DFT results

PBEsol gives Ag9Au5 (space group P3m1) a V/N of 17 Å³/atom.